r2SCAN meta-GGA predicts that La<sub>2</sub>Pt<sub>4</sub>GaSn<sub>3</sub> (#115) has a D(E<sub>F</sub>) with spin-orbit interaction of 0.50 per eV per atom.
r2SCAN+rVV10 gives Y<sub>2</sub>GeTe (#160) a D(E<sub>F</sub>) with spin-orbit interaction of 0.08 per eV per atom.